Simulation summary

At the DFT-PBEsol level, diffusion of the Si self-interstitial along the coincidence interface of tetragonal MoSi2(110) with Ru(0001) (commensurate 7:19 supercell, rotated 4.2°, with Ru strained 1.6%/1.3%) (remark: the same calculation in r2SCAN missed its lab check; an idealized interface; metastable, as the host can rebuild around the defect; the defect probably lies lower away from the interface) shows a migration barrier in the easiest direction minus the bulk's, plus the segregation energy of -2.20 eV.
According to DFT-PBEsol, diffusion of the Si self-interstitial along the coincidence interface of tetragonal WSi2(110) with Ta-terminated WC-type TaN(0001) (commensurate 4:9 interface supercell, rotated 0.2°, TaN strained 3.1%/2.3%) (remark: the same calculation in r2SCAN missed its lab check; an idealized interface) has a migration barrier in the easiest direction minus the bulk's, plus the segregation energy of -2.21 eV.